We ran RPBE//r²SCAN+rVV10 on the etch step (*Si)2(*SiH)Si• + Cl2(g) → (*Si)2(*SiH)SiCl + Cl(g) (the dangling bond taking Cl from Cl2) on silicon (100) surface in the 2×1 reconstruction with one hydrogen atom at each end of every dimer (1.18 nm² surface cell) (remark: not checked against measurements; without the halogen atom's spin-orbit coupling) and found that its ΔE_ads prior to reaction (< 0 when bound) is 0.11 eV.

We ran rev-vdW-DF2//r²SCAN+rVV10 on the reaction O-AlEt(OH)* + H2O → O-Al(OH)2* + C2H6 (co-reactant's ligand exchange; following O-H* + AlEt3 → O-AlEt2* + C2H6 and then O-AlEt2* + H2O → O-AlEt(OH)* + C2H6; the grafted Al is bonded to one O and one OH of the surface) on α-cristobalite SiO2(101) with 4.9 single silanols per nm² (1.63 nm² cell) (remark: not checked against measurements; includes a rearrangement of the surface) and found that its ΔE_ads of the pre-reaction complex (negative when bound) is -1.01 eV.

We ran RPBE//r²SCAN+rVV10 on the reaction O-H* + Cu(dmap)2 → O-Cu(dmap)* + Hdmap (first ligand exchange; dmap = 1-dimethylamino-2-propoxo) on hydroxylated α-Al2O3(0001), with 15.3 bridging OH per nm² (1.37 nm² cell) (remark: not checked against measurements) and found that its adsorption energy of the reactant before it reacts (negative values mean binding) is 0.72 eV, its E_rxn (separated products vs. separated reactants) is 0.80 eV, its energy of the separated products relative to the separated reactants, at the best site found is 0.70 eV, its product-complex energy relative to the separated reactants (products adsorbed, not yet desorbed) is 1.58 eV and its desorption energy of the gaseous product is -0.78 eV.

We ran HSE06-D3(BJ)//r²SCAN+rVV10 with a ωB97M-V cluster correction on the reaction N-Ti(NMe2)3* + N2H4 → N-Ti(NMe2)2(NHNH2)* + HNMe2 (co-reactant's ligand exchange; following N-H* + Ti(NMe2)4 → N-Ti(NMe2)3* + HNMe2; the grafted Ti is bonded to one NH of the surface) on β-Si3N4(0001) slab with 6.0 NH2 and 6.0 NH surface sites per nm² (1.50 nm² supercell) (remark: not checked against measurements) and found that its ΔE_ads of the pre-reaction complex (negative when bound) is -0.61 eV, its energy of reaction ΔEr (reactants and products both separated) is -0.05 eV, its reaction energy ΔE from non-interacting reactants to adsorbed products, desorption not included is 0.08 eV and its desorption energy of the gas-phase product is -0.14 eV.

We ran HSE06-D3(BJ)//r²SCAN+rVV10 with a ωB97M-V cluster correction on the etch step (*Ge)2(*GeF)GeF + H2O(g) → (*Ge)2(*GeF)Ge(OH) + HF(g) (H2O replacing F) on germanium (100) surface in the 2×1 reconstruction with one fluorine atom at each end of every dimer (1.28 nm² surface cell) (remark: not checked against measurements) and found that its ΔE_ads prior to reaction (< 0 when bound) is -0.67 eV, its energy of reaction for infinitely separated reactants and products is 0.15 eV, its adsorbed product complex energy with respect to the isolated reactants is -0.40 eV and its desorption energy of the gas-phase product is 0.55 eV.

When the etch step (*Si)2GeCl2 + HCl(g) → (*Si)GeCl3 + *SiH (HCl breaking the Ge-Si back bond; once the site has reacted with 1 HCl) on chlorine-passivated Si0.5Ge0.5(100)-2×1 surface with a single Cl bonded to every dimer atom (Ge site with initial bond lengths Ge-Cl 2.17, 2.19 Å and Ge-Si 2.41, 2.43 Å, breaking the 2.43 Å bond, 1.22 nm² cell) is calculated with RPBE//r²SCAN+rVV10 (remark: not checked against measurements; includes the strain of a crowded layer; one random arrangement of the alloy), the ΔE_ads prior to reaction (< 0 when bound) is 0.05 eV and the product energy relative to the separated reactants is 0.30 eV.

We ran r²SCAN+rVV10 on the reaction AlMe2(OiPr) → AlMe(OiPr)* + Me* (dissociative adsorption) on bare TiO2(101) in the anatase structure (1.16 nm² supercell) (remark: not checked against measurements) and found that its ΔE_ads of the pre-reaction complex (negative when bound) is -2.70 eV, its reaction energy ΔE (separated reactants → product) is -2.93 eV and its energy of reaction from the separated reactants to the product, minimized over the sites tried is -3.09 eV.

We ran ωB97M-V//r²SCAN+rVV10 on the ligand transfer O* + CH3COCl → O-CO(CH3)* + Cl*, which hands Cl to a top Mg atom (originally bonded to 5 O) on bare (100) facet of MgO (1.41 nm² surface cell) (remark: not checked against measurements) and found that its ΔE_ads before reaction (negative if bound) is -0.56 eV and its reaction energy relative to the separated reactants is -1.55 eV.